Computed values

Within PET-MAD corrected by r2SCAN, by classical dynamics, Li$_{2}$SO$_{4}$ in Cmcm (remark: perhaps an upper limit) is found to have a log₁₀ of the lithium self-diffusion coefficient (or its upper limit) from molecular dynamics with a DFT-corrected interatomic potential at 600 K with 2% of Li sites vacant of -6.51 cm²/s.